Computed values

* bare m-HfO2(001) surface, surface Hf atom (bonded to 6 O, and to Cl of the adsorbate; 1.2 Å below the adsorbate-free surface's top heavy atom) beside intact adsorbed TaCl5, coverage 0.95 × 10¹⁴ cm⁻²: r2SCAN+rVV10 (remark: the surface is metastable, as it has a lower form; at best metastable, as a reacted form is lower) shortest Hf-O bond distance 2.00 Å, longest Hf–O bond length 2.26 Å, r(Hf_surf–Cl_ads) 2.98 Å